Simulation summary

At the r²SCAN level, Al incorporated on the Si sublattice next to interstitial H in α-quartz silica (defect charge of 0) shows a Bader atomic charge at a single Si site (distance to defect centre: 3.1 Å) of 3.23 e, a Bader atomic charge at a single O site (distance to defect centre: 3.3 Å) of -1.62 e, a Bader atomic charge at a single O site (distance to defect centre: 3.4 Å) of -1.62 e, a Bader atomic charge at a single Si site (distance to defect centre: 3.4 Å) of 3.23 e, a Bader atomic charge at a single O site (distance to defect centre: 3.7 Å) of -1.62 e and a Bader atomic charge at a single Si site (distance to defect centre: 3.8 Å) of 3.22 e.

At the r²SCAN level, interstitial Ge in zinc-blende SiGe [F-43m] (an ordered alloy, charge 0) (remark: metastable, as the same atoms form a lower defect; leaves out electrons in basins with no nucleus) shows an average Bader charge of 2 Si atoms 4.1 Å from the defect center of 0.34 e, an average Bader charge of 4 Ge atoms 4.5 Å from the defect center of -0.33 e and an average Bader charge of 2 Ge atoms 6.3 Å from the defect center of -0.39 e.

According to r²SCAN on r²SCAN+rVV10 geometries, a surface Si atom (bonded to 3 Si, and to Ti of the adsorbate; 0.1 Å below the adsorbate-free surface's top heavy atom; one of 2 alike) beside intact adsorbed Ti(OMe)4 on bare (100)-oriented silicon surface with asymmetric dimers in a primitive (2×2) pattern (adsorbed at a surface density of 0.85 × 10¹⁴ per cm²) has a Q_Bader of Si (ground state) of 0.02 e and a net Bader charge of the core-ionized silicon atom, core-hole charge included of -1.24 e.

At the r²SCAN on r²SCAN+rVV10 geometries level, a surface Si atom (bonded to 3 N, and to O of the adsorbate; 1.5 Å below the adsorbate-free surface's top heavy atom) beside reacted W(CO)6 (turned into C6H2NO6W (with NH2 from the slab, on Si)) on β-Si₃N₄(0001) surface with 6.0 NH₂ and 6.0 NH groups per nm² (adsorbed at a surface density of 0.67 × 10¹⁴ per cm²) (remark: other products may be lower) shows a Q_Bader of Si (ground state) of 3.11 e and a net Bader charge of the core-ionized silicon atom, core-hole charge included of 3.12 e.

At the r²SCAN on r²SCAN+rVV10 geometries level, a surface Si atom (bonded to 3 Ni, and to F and N of the adsorbate; 0.3 Å above the adsorbate-free surface's top heavy atom) beside reacted NF3 (split into N (on Ni and Si) and 3 × F (on Si)) on bare NiSi(010), in the setting Pnma, whose b is the shortest axis (coverage 0.89 per nm²) (remark: the thin slab distorts; the surface is metastable, as it has a lower form; other products may be lower) shows a Q_Bader of Si (ground state) of 1.77 e and a net Bader charge of the core-ionized silicon atom, core-hole charge included of 1.31 e.

At the r²SCAN level, S on C's site in 4H-SiC [P63mc] (4H polytype, charge 0, on the C site with 4 Si at 1.88 to 1.90 Å) shows an average Bader charge of 3 Si atoms 2.2 Å from the defect center of 2.72 e, a Bader atomic charge at a single Si site (distance to defect centre: 2.5 Å) of 1.99 e, an average Bader charge of 3 C atoms 3.1 Å from the defect center (lower-valued of 2 types at that distance) of -2.80 e, a mean Bader charge on the 5 C atoms in the higher-valued of 2 groups at 3.1 Å from the defect centre of -2.73 e and an average Bader charge of 4 C atoms 3.2 Å from the defect center of -2.73 e.

At the r²SCAN level, C incorporated on the O sublattice next to Si incorporated on the Ga sublattice in monoclinic gallium oxide (charge -1, on the O site with 4 Ga at 1.87 to 2.07 Å and the Ga site with 4 O at 1.84 to 1.87 Å, atom: Si with 3 O at 1.69 to 1.70 Å and 1 C at 1.76 Å, part of the defect) shows a QTAIM atomic charge of Si in the ground state of 3.07 e.

According to r²SCAN, C on Ge's site next to Si on Ge's site in diamond-cubic Ge [Fd-3m] (at the measured lattice, charge 0, atom: Si with 1 C at 1.98 Å and 3 Ge at 2.46 Å, part of the defect) has a QTAIM atomic charge of Si in the ground state of 0.89 e.